First-principles data

Crystal & Symmetry & System & Theory & Remark & Result \\
\hline
hexagonal La$_2$O$_3$ & P$\bar{3}$m1, #164 & La vacancy (V$_{La}$), charge 0, spin 1/2, about C1 symmetry, nucleus: La with 7 O at 2.28 to 2.81 Å, 4.03 Å from the atom with the most spin & r2SCAN on HSE06 geometries & a lower, rearranged state exists; the state is in doubt; the isotropic part lacks core polarization & isotropic hyperfine constant a$_{iso}$ of ¹³⁹La -4.52 MHz; anisotropic ¹³⁹La hyperfine coupling constant b (A∥ = a + 2b) 0.57 MHz \\
α-quartz SiO2 & P3221 & Fe on Si's site, charge +1, spin 3/2, about C2 symmetry, nucleus: O with 1 Fe at 1.69 Å and 1 Si at 1.69 Å, 1.69 Å from the atom with the most spin, mean of 2 alike & PBEsol on HSE06 geometries & - & isotropic hyperfine interaction with the oxygen-17 nucleus -8.81 MHz; ¹⁷O axial hyperfine parameter b with A∥ = a + 2b 6.33 MHz; quadrupolar coupling constant χ of oxygen-17 -6.46 MHz; Voronoi spin population of the atom 0.155 electrons \\